Computed values

- formation of SiHF3 and GeH4 from HF and SiHF2(GeH3) in aqueous solution, undissociated molecules at 1 mol/L in pure water, no explicit solvent: DLPNO-CCSD(T)/CBS//B3LYP-D4 plus ωB97M-V/SMD solvation (remark: checked against only a few measurements; the continuum hydrates HF too weakly) Gibbs energy of reaction at 25 °C -138.3 kJ/mol
- Ga2O3 in the amorphous state, Ga atom (neighbours O at 1.82, 1.83, 1.87 and 1.88 Å; nearest metal Ga at 2.99 Å; 4.13 Å from the defect) at an O vacancy holding one H (charge 0; as H on metal; the missing O was bonded to 3 Ga; nearest metals Ga at 1.2 Å, Ga at 1.8 Å, Ga at 2.5 Å, Ga at 3.1 Å and Ga at 3.2 Å): HSE06 on r2SCAN geometries (remark: not checked against measurements; a learned potential made the glass; this method's Ga and In couplings were 30 to 70% too small in two measured radicals; the isotropic part lacks core polarization; this form is never the stable one in HSE06) isotropic ⁶⁹Ga hyperfine coupling 35.9 MHz, principal ⁶⁹Ga hyperfine value (smallest in size) 34.0 MHz, principal ⁶⁹Ga hyperfine value (middle in size) 34.8 MHz, principal ⁶⁹Ga hyperfine value (largest in size) 39.0 MHz
- gaseous Co(CO)(NO)(NCMe), name: (acetonitrile)(carbonyl)(nitrosyl)cobalt: ωB97M-V//ωB97X-D3(BJ) (remark: spin-contaminated; the ion is at best metastable) Co 3d share of the extra electron's orbital in the relaxed anion 65 %, C 2p share of the extra electron's orbital in the relaxed anion 17 %, N 2p share of the extra electron's orbital in the relaxed anion 7 %, share of the extra electron's orbital in the relaxed anion that lies outside the free atoms' occupied shells 6 %, root-mean-square radius of the extra electron's orbital in the relaxed anion 1.6 Å
- SiMe3Cl adsorbed on fluorinated anatase TiO2(101), with 5.2 terminal F and 5.2 bridging F per nm², coverage 0.86 per nm², intact: HSE06-D3//r2SCAN+rVV10 (remark: not checked against measurements) adsorption energy (negative if bound) -0.48 eV
- Pd [Fm-3m, no. 225], in shear on (111) along [1-10], other stresses relaxed: RPBE (remark: the same calculation in r2SCAN missed its lab check) ideal shear strength (first peak of the true stress) 2.00 GPa
- Nb_W in free-standing monolayer 2H-WSe2: dielectric-dependent range-separated hybrid r2SCAN most stable charge with Fermi level in mid gap -1 e, highest stable charge 0.00 e, lowest stable charge -1 e
- amorphous Si3N4 with 4.3 NH2 and 4.3 NH per nm², reaction [C2H2N3]* + Hf(NMe2)4 → NMe2* + [C2H2N3]Hf(NMe2)3 (Hf(NMe2)4 = tetrakis(dimethylamido)hafnium) at a full inhibitor layer of 1,2,4-triazole (bound by triazole + NH2* → C2H2N3* + NH3; 3.4 per nm²), 1.16 nm² cell: ωB97M-V//r2SCAN+rVV10 (remark: not checked against measurements; its edge-sharing tetrahedra may be unusually reactive; one patch of a glass that a learned potential made; the slab has a lower form) transition-state energy (relative to the separated reactants) 0.26 eV, activation barrier (from the adsorbed state) 1.54 eV, reaction energy (from the separated reactants to the adsorbed products) -2.04 eV, reaction energy (from the separated reactants to the separated products) -0.96 eV
- amorphous In-Ga-Zn oxide (In:Ga:Zn = 5:1:6), O atom (neighbours Ga at 1.96 Å (which has 4 O), Zn at 2.00 Å (4 O), In at 2.23 Å (6 O); H at 1.94 Å; 1.94 Å from the defect) with the most spin in its sphere at interstitial H (charge 0; as H on metal; nearest metals Ga at 1.8 Å, Zn at 2.6 Å, Zn at 2.7 Å, Ga at 2.7 Å and In at 3.1 Å): LAK on r2SCAN geometries (remark: a learned potential made the glass; this form is never the stable one in HSE06) isotropic ¹⁷O hyperfine coupling -98.0 MHz, principal ¹⁷O hyperfine value (smallest in size) -41.0 MHz, principal ¹⁷O hyperfine value (middle in size) -43.0 MHz, principal ¹⁷O hyperfine value (largest in size) -211 MHz